First-principles data

PBE gives the (10-10) surface of ScAlN2 (space group R-3m) (5.3 Å film) an electron affinity of 4.03 eV.
r2SCAN+D3(BJ) gives a 2D sheet of SnSSe (space group P3m1) (5 layers thick) (remark: doubtful) an electron affinity of 5.73 eV.
LDA gives the (1 0 0) ordered SrZr0.5Ti0.5O3 surface (space group I4/m) (11.2 Å slab) an electron affinity of 3.51 eV.
HSE06@PBE predicts that the (1 1 0) Na2Te surface (space group Fm-3m) (7.8 Å slab) has an electron affinity of 2.52 eV.
PBE0@PBE gives the (1 0 0) ordered Mg0.2Zn0.8S surface (space group I-4) (12.8 Å slab) an electron affinity of 3.71 eV.
PBE gives the (100) surface of Hg3SeTe2 (space group I-4m2) (4.5 Å film) an electron affinity of 3.96 eV.
r2SCAN predicts that the (110) surface of chalcopyrite NaPN2 (space group I-42d) (10.5 Å film) has an electron affinity of 2.07 eV.
HSE06@PBE gives the (11-20) CuPt-ordered Ga0.5Al0.5As surface (6.0 Å slab) an electron affinity of 4.71 eV.